According to DFT (PBEsol), hafnium titanate in Pm has a density ρ of 7.901 g cm⁻³, a mean nearest-neighbour distance of 2.000 Å, a lattice parameter along the a axis of 3.739 Å, a b of 3.268 Å, a lattice constant c of 4.995 Å and an angle between the a and c axes of the conventional cell of 90.02 degrees. In experiments on HfTiO4 (Pbcn), the density is 7.21 g/cm³.
At the DFT (r2SCAN) level, Al₅N₃As₂ in I4/mmm shows a density ρ of 4.174 g cm⁻³, a mean nearest-neighbour distance of 2.035 Å, a lattice parameter along the a axis of 3.198 Å, a lattice constant c of 25.42 Å and an avg. 1NN shell distance (Al site) of 2.082 Å.
At the DFT (r2SCAN) level, Ni3AuIn5Sn3 in Cm shows a density ρ of 8.746 g cm⁻³, a mean nearest-neighbour distance of 2.690 Å, a lattice parameter along the a axis of 8.890 Å, a b of 8.904 Å, a lattice constant c of 7.654 Å and an angle between the a and c axes of the conventional cell of 125.2 degrees.
At the DFT (r2SCAN) level, NbW₄Co₅ in P4/mmm shows a density ρ of 14.11 g cm⁻³, a mean nearest-neighbour distance of 2.584 Å, a lattice parameter along the a axis of 3.167 Å, a lattice constant c of 13.17 Å and an avg. NN distance at the Co site (8 neighbors) of 2.596 Å.
At the DFT (r2SCAN) level, Ba₂PtPdGe₄ in Amm2 shows a density ρ of 7.661 g cm⁻³, a mean nearest-neighbour distance of 2.767 Å, a lattice parameter along the a axis of 7.092 Å, a b of 4.230 Å, a lattice constant c of 12.53 Å and an avg. NN distance at the Ge site (8 neighbors) of 2.904 Å.
According to DFT (r2SCAN), Hf₃Mo₄ in I4/mmm has a density ρ of 12.29 g cm⁻³, a mean nearest-neighbour distance of 2.804 Å, a lattice parameter along the a axis of 3.260 Å, a lattice constant c of 23.38 Å and an avg. NN distance at the Hf site (8 neighbors) of 2.873 Å.
At the DFT (r2SCAN) level, Ba₂LuWO₆ in P4/mmm (P4/mmm order with 67% unlike pairs) shows a density ρ of 8.306 g cm⁻³ and a mean nearest-neighbour distance of 2.194 Å.
According to rVV10, C8H12S4 in P-1 has a density ρ of 1.496 g cm⁻³, a mean nearest-neighbour distance of 1.259 Å, a lattice parameter along the a axis of 6.522 Å, a lattice constant c of 6.827 Å and an avg. 1NN shell distance (S site) of 1.507 Å.
According to DFT (PBEsol), WFeRu₆ in P4/mmm (remark: not the ground state) has a density ρ of 13.13 g cm⁻³, a mean nearest-neighbour distance of 2.615 Å, a lattice parameter along the a axis of 5.333 Å, a lattice constant c of 3.763 Å and an avg. NN distance at the Ru site (12 neighbors) of 2.665 Å.
At the DFT (r2SCAN) level, Y₅Sc₃Sb₆As₂ in R3̄m shows a density ρ of 5.593 g cm⁻³, a mean nearest-neighbour distance of 2.971 Å, a lattice parameter along the a axis of 8.505 Å, a lattice constant c of 20.75 Å and an avg. NN distance at the Sb site (6 neighbors) of 3.004 Å.
According to hybrid DFT (HSE06), LiAlTiSe₄ in I4̄ has a density ρ of 3.615 g cm⁻³, a mean nearest-neighbour distance of 2.416 Å, a lattice parameter along the a axis of 5.882 Å, a lattice constant c of 10.56 Å and an avg. NN distance at the Li site (4 neighbors) of 2.583 Å.
At the DFT (PBEsol) level, YCd4 in Pmma shows a density ρ of 8.019 g cm⁻³, a mean nearest-neighbour distance of 2.925 Å, a lattice parameter along the a axis of 4.896 Å, a b of 3.418 Å and a lattice constant c of 13.33 Å.
At the DFT (r2SCAN) level, Pd₆AuAg in P4/mmm shows a density ρ of 12.65 g cm⁻³, a mean nearest-neighbour distance of 2.794 Å, a lattice parameter along the a axis of 3.955 Å, a lattice constant c of 7.916 Å and an avg. NN distance at the Ag site (12 neighbors) of 2.794 Å.
According to DFT (PBEsol), Sc10CoRu in P-1 has a density ρ of 4.029 g cm⁻³, a mean nearest-neighbour distance of 2.746 Å, a lattice parameter along the a axis of 5.729 Å, a b of 6.509 Å, a lattice constant c of 7.698 Å and an avg. NN distance at the Co site (8 neighbors) of 2.696 Å.
According to DFT (PBEsol), Cd4Sn3S2Te5 in Cm has a density ρ of 5.980 g cm⁻³, a mean nearest-neighbour distance of 2.730 Å, a lattice parameter along the a axis of 17.31 Å, a b of 4.340 Å, a lattice constant c of 11.57 Å and an angle between the a and c axes of the conventional cell of 105.5 degrees.
According to DFT (r2SCAN), Li₃MgIr₄Zn₄ in Cm has a density ρ of 10.95 g cm⁻³, a mean nearest-neighbour distance of 2.617 Å, a lattice parameter along the a axis of 5.536 Å, a b of 8.529 Å, a lattice constant c of 7.037 Å and an angle between the a and c axes of the conventional cell of 101.1 degrees.
According to DFT (r2SCAN), CrMo₂C₂ in R3̄m has a density ρ of 8.016 g cm⁻³, a mean nearest-neighbour distance of 2.092 Å, a lattice parameter along the a axis of 3.042 Å, a lattice constant c of 20.77 Å and an avg. NN distance at the Cr site (6 neighbors) of 2.119 Å.
According to hybrid DFT (HSE06), MgCd₂HgTe₄ in P3m1 has a density ρ of 5.701 g cm⁻³, a mean nearest-neighbour distance of 2.826 Å, a lattice parameter along the a axis of 4.624 Å, a lattice constant c of 15.10 Å and an avg. NN distance at the Te site (4 neighbors) of 2.832 Å.
According to DFT (PBEsol), copper metasilicate in R3̄ has a density ρ of 5.218 g cm⁻³, a mean nearest-neighbour distance of 1.816 Å, a lattice parameter along the a axis of 4.733 Å, a lattice constant c of 13.74 Å and an avg. NN distance at the Cu site (3 neighbors) of 2.000 Å.
According to DFT (r2SCAN), Ta₅Ir₄Pd in P4/mmm has a density ρ of 18.53 g cm⁻³, a mean nearest-neighbour distance of 2.795 Å, a lattice parameter along the a axis of 2.855 Å, a lattice constant c of 19.57 Å and an avg. NN distance at the Ta site (12 neighbors) of 2.826 Å.
According to DFT (r2SCAN), Ba5MgTe5S in Cm has a density ρ of 4.809 g cm⁻³, a mean nearest-neighbour distance of 3.148 Å, a lattice parameter along the a axis of 8.437 Å, a b of 14.37 Å, a lattice constant c of 8.435 Å and an angle between the a and c axes of the conventional cell of 111.1 degrees.
At the DFT (r2SCAN) level, MgHf₄Co₅ in P4/mmm shows a density ρ of 11.45 g cm⁻³, a mean nearest-neighbour distance of 2.653 Å, a lattice parameter along the a axis of 3.115 Å, a lattice constant c of 15.44 Å and an avg. NN distance at the Hf site (8 neighbors) of 2.678 Å.
At the DFT (r2SCAN) level, Mo₃GaC₂ in P6₃/mmc shows a density ρ of 8.525 g cm⁻³, a mean nearest-neighbour distance of 2.226 Å, a lattice parameter along the a axis of 3.067 Å, a lattice constant c of 18.25 Å and an avg. 1NN shell distance (Mo site) of 2.145 Å.
According to DFT (r2SCAN), Ni₃Ga in I4/mmm has a density ρ of 9.229 g cm⁻³, a mean nearest-neighbour distance of 2.469 Å, a lattice parameter along the a axis of 3.642 Å, a lattice constant c of 6.669 Å and an avg. NN distance at the Ga site (12 neighbors) of 2.504 Å.